With PET-MAD-S 1.6 (machine-learned potential), we obtain for ordered Ge1.5Sn1.5N4 (space group C2) a transverse speed of sound in a polycrystal of 3.335 km/s and an elastic Debye temperature of 470.2 K.
With MACE-MPA-0 (machine-learned potential), we obtain for Sc2GaAl3N6 (space group C2/m) an energy of formation of -1.16 eV/atom.
Calculations on Ga3AlN2P2 (space group Cm) with PET-MAD-S 1.6+D3(BJ) (machine-learned potential) (remark: without LO-TO splitting) yield a top optical phonon of 673 cm-1.
Calculations on a sheet of thallium(I) oxide (space group R-3m) (4 layers thick) with rev-vdW-DF2 yield an electron affinity of 4.05 eV.